DFT results

calcium tungsten oxide (CaWO4) (space group I41/a, #88) by HSE -> calculated band gap 5.6 eV